Calculated properties

| formula | symmetry | system | theory | cell volume per atom [A^3/atom] |
|---|---|---|---|---|
| AlAu3O6 | C2/m, No. 12 | under uniaxial strain of -0.5% in the [010] direction | r2SCAN | 12.2 |
| C6FI2N3O6 | C2 | at 1 GPa | r2SCAN+D3(BJ) | 15.0 |
| CdHg3S2Te2 | R3m, No. 160 | - | MS-PBEl | 30.9 |
| VHfTaS6 | R3, No. 146 | - | rev-vdW-DF2 | 19.6 |